Simulation summary

Compound; Space group; Theory; Result
LaPtAl; Pnma; DFT-PBE; "density 9.09 g cm⁻³; energy relative to competing phases -36 meV per atom; cohesive energy Ec 5.45 eV/atom; D(EF) 0.54 per eV per atom"
BaSbO₂Cl; Cmcm; DFT-PBE; "density 4.98 g cm⁻³; energy relative to competing phases -50 meV per atom; cohesive energy Ec 4.55 eV/atom"
Fe₃F₈·2H₂O; C2/m; r2SCAN+U; "density 3.19 g cm⁻³; energy relative to competing phases -3 meV per atom"
CsRb₂As; P-3m1; r2SCAN+rVV10; "density 3.64 g cm⁻³; energy relative to competing phases 7 meV per atom; cohesive energy Ec 1.81 eV/atom"